Simulation summary

We ran DFT (r2SCAN) on Fe₂CoPt₄Cu intermetallic (P4mm, #99) and found that its field gradient Vzz (Co) is -6.27 ×10²¹ V/m², its field gradient's asymmetry (Co) is 0.00, its quadrupole coupling size (Co) is 63.7 MHz, its highest NQR line (Co) is 13.6 MHz, its field gradient Vzz (Cu) is -0.17 ×10²¹ V/m² and its field gradient's asymmetry (Cu) is 0.00.

We ran r2SCAN+U on Ag₃CoBr₂Cl₆ (P1̄, #2) and found that its net moment is 0.32 μB per atom.

When YAg₃Al₂ intermetallic (Cmmm, #65) is calculated with DFT (r2SCAN), the reflectance (450 nm) is 48 %, the reflectance (550 nm) is 43 %, the reflectance (633 nm) is 49 % and the reflectance (650 nm) is 50 %.

When CuAsF5 (C2/c) is calculated with r2SCAN+U+rVV10, the quadrupole coupling size (As) is 195 MHz and the highest NQR line (As) is 97.9 MHz.

We ran hybrid DFT (HSE06) on the gold indium oxide AuInO₂ (P6₃/mmc, #194) and found that its computed least direct gap is 2.47 eV, its computed band gap with spin-orbit coupling is 0.96 eV and its computed least direct gap with spin-orbit coupling is 2.27 eV.

When La₈IrZn₂ intermetallic (C2/m, #12) is calculated with DFT (r2SCAN), the permittivity at 633 nm (ε1) is -11 and the permittivity at 633 nm (ε2) is 25.

When Sc₆RhAl₂ intermetallic (P6̄2m, #189) is calculated with DFT (r2SCAN), the nearest neighbours (Sc–Rh) is 2.65 Å and the nearest neighbours (Sc–Al) is 3.01 Å.

We ran DFT (r2SCAN) on Rb₂Zr(AsO₄)₂ (P3̄, #147) and found that its electrons per atom (filled shells, Rb 4p) is 6.0, its band centre from the valence band top (filled shells, Rb 4p) is -8.37 eV, its electrons per atom (filled shells, Zr 4d) is 1.7, its band centre from the valence band top (filled shells, Zr 4d) is -3.09 eV, its electrons per atom (filled shells, As 4s) is 0.5 and its band centre from the valence band top (filled shells, As 4s) is -7.74 eV.

We ran DFT (r2SCAN) on CaPdAl2 (Cmcm) and found that its interband ε2 (3 eV) is 11 and its interband ε2 (5 eV) is 4.0.

When InGaSn4 (Immm) is calculated with DFT (r2SCAN), the interband ε2 (3 eV) is 8.3 and the interband ε2 (5 eV) is 1.9.

When the copper indium titanium sulfide CuInTiS₄ (Imma, #74) is calculated with DFT (r2SCAN), the shear modulus is 36.3 GPa, the Young's modulus is 95.4 GPa, the Poisson ratio is 0.31, the density is 4.33 g/cm³, the hydrostatic bulk modulus is 85.6 GPa and the universal anisotropy index is 0.36.

When HfFe₄Ir intermetallic (F4̄3m, #216) is calculated with DFT (r2SCAN), the absorption of a small sphere in water (400 to 700 nm) is 13 μm²/μm³ and the absorption of a small sphere in water (700 to 1350 nm) is 3.6 μm²/μm³.

We ran r2SCAN+rVV10 on Sr2SnTe4 (Ama2) and found that its mean Bader basin volume (Sr) is 21.4 Å³, its mean Bader basin volume (Sn) is 23.8 Å³ and its mean Bader basin volume (Te) is 47.5 Å³.

When the strontium rhodium vanadium oxide SrRhV₂O₈ (P3̄m1, #164) is calculated with DFT (r2SCAN), the unscreened plasma energy of free electrons is 0.99 eV, the least unscreened plasma energy over polarisations is 0.39 eV, the lowest plasmon is 0.87 eV, the width of clear window above plasmon is 0.48 eV, the sunlight absorbed by an opaque piece is 80 % and the daylight through a 10 nm film is 84 %.

We ran DFT (r2SCAN) on Hf₃Ti₃In₂ intermetallic (Immm, #71) and found that its electrons per atom (filled shells, In 5p) is 2.4 and its band centre from the Fermi level (filled shells, In 5p) is -3.09 eV.

We ran DFT (r2SCAN) on CaSc₂Ag₃ intermetallic (P4/mmm, #123) and found that its electrons per atom (filled shells, Sc 3d) is 1.9, its band centre from the Fermi level (filled shells, Sc 3d) is -1.72 eV, its electrons per atom (filled shells, Ag 4d) is 9.8 and its band centre from the Fermi level (filled shells, Ag 4d) is -5.26 eV.

When C4H3AgN2O (P21/c) is calculated with r2SCAN+rVV10, the electron mass (along b) is 1.1 m_e, the electron mass (at 2° from the normal to the ab plane) is 4.1 m_e and the electron mass (at 2° from a) is 8.0 m_e.

When the barium molybdenum oxide BaMoO₄ (P2₁/m, #11) is calculated with DFT (r2SCAN), the electron density of states mass is 15 m_e, the effective density of conduction states at 300 K is 1.4e+21 per cm³, the distance to the next conduction band is 0.00 eV, the hole mass is 3.7 m_e, the hole density of states mass is 7.9 m_e and the effective density of valence states at 300 K is 5.6e+20 per cm³.

When Sc₅Ir₄Au intermetallic (P4/mmm, #123) is calculated with DFT (r2SCAN), the unscreened plasma energy of free electrons is 4.46 eV, the least unscreened plasma energy over polarisations is 4.30 eV, the lowest plasmon is 12.40 eV, the plasmonic quality −ε1/ε2 at 633 nm is 0.77, the sunlight absorbed by an opaque piece is 38 % and the daylight through a 10 nm film is 43 %.

When AgGa₆Sn intermetallic (P1̄, #2) is calculated with DFT (r2SCAN), the volume is 19.5 Å³ per atom.

We ran DFT (r2SCAN) on Y3Ni2In4 (P-6) and found that its nearest neighbours (Ni–In) is 2.68 Å, its nearest neighbours (Y–Ni) is 2.86 Å and its nearest neighbours (In–In) is 2.97 Å.

We ran DFT (r2SCAN) on Sc₃AsN (Cmcm, #63) and found that its resistivity times mean free path along worst axis is 31.1 ×10⁻¹⁶ Ω m².

We ran r2SCAN+rVV10 on C₆H₁₄CuO₈ (P2₁/c, #14) and found that its hole mass (at 19° from a) is 33 m_e.

We ran DFT (r2SCAN) on TiTaFe₄ intermetallic (P3̄m1, #164) and found that its energy of formation is -0.14 eV per atom.

We ran DFT (r2SCAN) on Ag₃(NO₃)₂(N₃) (Cmc2₁, #36) and found that its elastic constant (C44) is 13.5 GPa, its elastic constant (C55) is 3.8 GPa and its elastic constant (C66) is 3.6 GPa.

When Y(SeO₃)F (P2₁/c, #14) is calculated with r2SCAN + spin-orbit coupling, the valence spin splitting is 0.00 meV, the valence spin splitting coefficient α is 0.00 eV Å, the conduction spin splitting is 0.00 meV and the conduction spin splitting coefficient α is 0.00 eV Å.

We ran DFT (r2SCAN) on the titanium nickel boride TiNi₁₀B₃ (Fm3̄m, #225) and found that its absorption of a small sphere in water (400 to 700 nm) is 14 μm²/μm³ and its absorption of a small sphere in water (700 to 1350 nm) is 4.2 μm²/μm³.

We ran r2SCAN+U+rVV10 on CsBiMn2I8 (R-3) and found that its mean Bader basin volume (Cs) is 44.0 Å³, its mean Bader basin volume (Bi) is 24.5 Å³, its mean Bader basin volume (Mn) is 16.6 Å³ and its mean Bader basin volume (I) is 50.3 Å³.

We ran r2SCAN+rVV10 on the rubidium potassium magnesium bromide RbK₂MgBr₅ (Immm, #71) and found that its field gradient Vzz (Rb) is 1.88 ×10²¹ V/m², its field gradient's asymmetry (Rb) is 0.68, its quadrupole coupling size (Rb) is 6.08 MHz, its highest NQR line (Rb) is 3.27 MHz, its field gradient Vzz (K) is -1.05 ×10²¹ V/m² and its field gradient's asymmetry (K) is 0.27.

We ran DFT (r2SCAN) on the scandium rhodium germanide ScRhGe (P4/nmm, #129) and found that its nearest neighbours (Rh–Ge) is 2.54 Å and its nearest neighbours (Sc–Rh) is 2.84 Å.

We ran DFT (r2SCAN) on the chromium rhodium oxide CrRh₂O₆ (P4₂/mnm, #136) and found that its net moment is 0.01 μB per atom.

When the barium lead manganese selenide BaPbMnSe₃ (Cmcm, #63) is calculated with r2SCAN+rVV10, the mean Bader charge (Ba) is 1.46 e, the mean Bader charge (Pb) is 0.95 e, the mean Bader charge (Mn) is 1.03 e and the mean Bader charge (Se) is -1.15 e.